First-principles data

* CaCu6Sb4 (space group P3), neutral Sb vacancy (9-fold site), 33-atom cell, from the pure elements: DFT-HSE06 (remark: doubtful: it includes the strain energy of another functional's geometry) defect formation enthalpy ΔH_f 1.09 eV
* alpha-Bi2Te3, Te-site Si (6-fold site), 1 in 21: DFT (LDA) substitutional energy 2.52 eV
* Cu6Zn (space group R-3), Cd substituting for Zn, 1 in 4: BEEF-vdW (remark: doubtful: it includes the strain energy of another functional's geometry) substitutional energy 0.66 eV
* Ga4NP2As (space group Cm, No. 8), P-site Te (site 2 of 2), 1 in 8: DFT-r2SCAN a-axis length 12.40 Å, lattice constant b 3.786 Å, lattice parameter c 6.517 Å, avg. dopant–NN distance (4 neighbors) 2.622 Å, relative change in mean atomic volume 3.068 %
* CoNi2Al2, (10-11)-cut slab, about 9 Å thick (on the ordered crystal's own axes), with In for the outermost Al: DFT-HSE06 theoretical band gap E_g 0.00 eV
* GdSi (space group Pnma, No. 62): DFT-PBEsol theoretical band gap E_g 0.00 eV
* Mg4YPt2 (space group P42/mnm), Ag substituting for Mg, 1 in 32: r²SCAN+SOC (remark: doubtful: it includes the strain energy of another functional's geometry) substitutional energy 0.33 eV
* In2HfO5, (001)-cut slab, about 11 Å thick (on the ordered crystal's own axes), with Ga for the outermost In: DFT-HSE06 ionisation energy 7.86 eV
* MgPd6Ag5 (space group C2/m): DFT-r2SCAN a-axis length 4.054 Å, lattice constant b 12.21 Å, lattice parameter c 7.729 Å
* Nb2SC MAX phase, (11-20) slab, 6.5 Å film: DFT-PBEsol theoretical band gap E_g 0.00 eV [observed: bulk Nb2SC (P63/mmc): band gap = 0 eV (a metal, no gap)]
* BaScAuTe3 (space group Cmcm, No. 63): DFT-PBEsol (remark: without LO-TO splitting) highest optical phonon frequency at Γ 205 cm⁻¹
* HfZrV4 (space group F-43m, No. 216), neutral Hf-on-vanadium antisite defect, 24-atom cell, from the pure elements: DFT-HSE06 (remark: doubtful: it includes the strain energy of another functional's geometry) defect formation enthalpy ΔH_f 0.26 eV
* Mg3Cd2HgS6 (space group P3m1, No. 156), Hg-site Au, 1 in 4: DFT-PBEsol (remark: doubtful: the moment doesn't fit the electron count, so bands are partly filled on this k-mesh) theoretical width of the largest electronic gap close to E_F 0.680 eV, theoretical HOMO-LUMO gap 0.000 eV
* Y2HfN3 (space group I4/mmm, No. 139), (0 0 1) slab, 14.1 Å film: PET-OMAD-S (machine-learned potential) surface energy γ 0.96 J/m2
* ZrTiSe4 (space group P2/m, No. 10), Ti-site Bi, 1 in 4: r²SCAN+SOC (remark: doubtful: it includes the strain energy of another functional's geometry) substitutional energy 3.72 eV
* Zr3ZnIn2 (space group P4/mmm, No. 123): DFT-r2SCAN a-axis length 3.120 Å, lattice parameter c 12.76 Å, D_calc 7.605 g/cc, ⟨d_NN⟩ 3.008 Å, shortest interatomic distance d_min 2.896 Å
* VFe3 (space group Fmmm): DFT-PBEsol (remark: doubtful) volume per atom 11.3 Å³/atom
* K5AuCl4 (space group C2/m, No. 12), (0 1 0) slab, 6.7 Å film: optPBE-vdW electron affinity 2.09 eV
* Ca2AuCu (space group P4/mmm, No. 123): DFT-HSE06 electronic density of states near the Fermi level (within about 0.4 eV) 0.564 states/eV per atom
* gamma′-Ni3Al, Al-site Sb, 1 in 8: DFT-PBEsol electronic density of states near the Fermi level (within about 0.4 eV) 0.947 states/eV per atom, largest single-site spin moment (m_max) 0.215 Bohr magnetons
* Cu2Sb-type MnAlGe: DFT-HSE06 electronic density of states near the Fermi level (within about 0.4 eV) 0.287 states/eV per atom, spin polarisation in the vicinity of the Fermi level -16.29 %, largest single-site spin moment (m_max) 3.874 Bohr magnetons [observed: ordered moment = 1.7 μB (Cu2Sb type, for Mn, M(I) site)]
* fergusonite LuNbO4 (space group C2/c), (110) surface, 9.3 Å film: DFT-HSE06 ⟨d_NN⟩ 1.923 Å, slab thickness between the outermost nuclei 8.529 Å, shortest interatomic distance d_min 1.819 Å
* V2Mn3Al (space group P4/mmm), (101) surface, 8.2 Å film: r²SCAN+rVV10 (remark: doubtful) net magnetic moment μ 1.40 μ_B/atom
* In2AlN3 (space group Cm, No. 8): DFT (LDA) theoretical width of the largest electronic gap close to E_F 0.713 eV, theoretical HOMO-LUMO gap 0.713 eV